Hf2NbCr2N5 in R3m, #160, (0001) in-plane biaxial strain of -3% | PBE | calculated band gap: 0.0 eV
ZnCdTa2O7 in Imma, #74 | MACE-MPA-0 (machine-learned potential) | E_f: -2.4 eV atom⁻¹
CdHgSSe in P3m1, #156, under 4 GPa | r²SCAN | atomic volume: 26 Å³ per atom
LaLuAl2O6 in R3, #146, (0001) in-plane biaxial strain of +1% | PBE | lattice strain Δd/d_0 of the (0001) planes: -0.505 %